First-principles data

tetragonal Cu2UGe2 (I4/mmm), (103) facet, Cu-terminated, with Ge beneath by DFT-r2SCAN → half the trace of the surface stress tensor (tensile positive) 0.8 N/m
tetragonal plutonium(III) oxyfluoride (P4/nmm), (001) facet, F-terminated, with Pu beneath by DFT-r2SCAN → outward shift δz of outer F atoms with respect to mid-slab -0.36 angstrom
Ca2Bi2Se5 (P-3m1), N on Se's site, site 2d at 1/3 2/3 0.41, in the growth that favours it most by r2SCAN+rVV10 with HSE06 band edges (remark: further charges may be stable) → formation energy (E_F = E_g/2) 2.94 eV
orthorhombic ZrInCuSe3 (Cmcm), point defect H_i by DFT-HSE06 → (1−/1+) charge transition level above the VBM 0.35 eV, (1−/1+) charge transition level below the CBM 0.44 eV
anglesite (plumbous sulfate) (Pnma), (001) facet, O-terminated, with O and Pb beneath by DFT-r2SCAN → outward shift δz of outer O atoms with respect to mid-slab -0.10 angstrom
tetragonal Co2CaGeSi (I4mm), (001) facet, Ge-terminated, with 2 Co beneath by DFT-r2SCAN → workfunction 4.64 eV
zinc blende SiGe, P_Si–B_Ge complex, chemically ordered alloy by DFT-HSE06 → spin magnetic moment in the 0 charge state 0 μB
monoclinic Sb2AsSe2 (C2/m), single As ↔ Sb site swap, charge: 0 by r2SCAN+rVV10 → antisite pair formation energy (nearby sites) 0.25 eV
beta-trisilicon tetranitride, H_i–P_Si complex by PBE0 (remark: some electrons of P_Si–H_i(-4) may be the host's own; P_Si–H_i(-4) may not be converged) → (4−/2−) charge transition level above the VBM 5.72 eV
NbRh (Pmma), (101) surface, ending in Rh over Nb by DFT-r2SCAN → half the trace of the surface stress tensor (tensile positive) 2.3 N/m
orthorhombic Zr2CuLaN4 (Cmcm), (001) facet, terminated by a half layer of LaCuN, with N beneath, from the bulk band edges by DFT-HSE06 → ionization energy 3.51 eV
rhombohedral YbCsS2 (R-3m), (0001) facet, terminated by a half layer of Cs, with S beneath by r2SCAN+rVV10 → surface energy σ 0.54 J/m2
Sr2MnZrO6 (Fm-3m), (311) surface, ending in SrO2 (out of SrO3) over Zr and, on the other side, ending in O (out of SrO3) over Mn, SrO3 and Zr by r2SCAN+U → mean specific surface energy 1.56 J/m2, occupied surface-state level above the bulk VBM 0.59 eV, average tensile surface stress (τ_11 + τ_22)/2 0.8 N/m
Ca2MgWO6 (P21/c), Mg on W's site by r2SCAN with HSE06 band edges (remark: further charges may be stable) → (1−/0) charge transition level above the VBM 1.56 eV, (1−/0) charge transition level below the CBM 3.29 eV, (2−/1−) charge transition level above the VBM 2.06 eV, (2−/1−) charge transition level below the CBM 2.79 eV, (4−/3−) charge transition level above the VBM 2.98 eV, (4−/3−) charge transition level below the CBM 1.86 eV
cubic scandium sesquioxide (Ia-3), point defect Vac_Sc[0], 24d site (0.29, 0, 0.25), Sc-rich conditions by DFT-r2SCAN → energy of formation with atoms fixed at their unrelaxed positions 15.40 eV, variation of the total magnetic moment 1 μB
monoclinic Ti7Zr5O24 (Pc), point defect Vac_Zr[0], Wyckoff 2a, (x, y, z) = (0, 0.08, 0), Zr-rich chemical potentials by DFT-r2SCAN → formation enthalpy 14.99 eV